crystal	system	method	remark	shortest Al-N bond distance [Å]	maximum Al–N bond length [Å]	Al–O bond length to the adsorbate [Å]
bare AlN(10-10)	surface Al atom (bonded to 3 N, and to O of the adsorbate; 0.1 Å above the adsorbate-free surface's top heavy atom) beside intact adsorbed hexafluoroacetylacetone (enol), coverage 1.08 per nm²	r²SCAN+rVV10	at best metastable, as a reacted form is lower	1.86	2.01	1.79